| Formula | Space group | System | Method | Remark | Result |
|---|---|---|---|---|---|
| ordered ZrSb₀.₅P₀.₅ | P6₃/mmc, #194 | (112̄0)-oriented surface, 9.5 Å thick layer | vdW-DF-cx | doubtful | work function 3.92 eV |
| Ag₃Au₄Sn₂ | C2/m, #12 | (100)-oriented surface, 13.1 Å thick layer | MACE-MPA-0 (machine-learned potential) | - | surface energy 0.57 J/m² |
| PtSe₆SnTi | P312, #149 | isolated sheet, 2 monolayers | LDA | doubtful: the gap is so narrow that the bands may be inverted | mean electron effective mass 0.67 electron masses |
| MgO₈V₂Zn₂ | C2/m, #12 | - | RPA@r2SCAN | - | energy of mixing from Mg3V2O8 and Zn3V2O8 in the R-3m structure -5.127 meV/atom |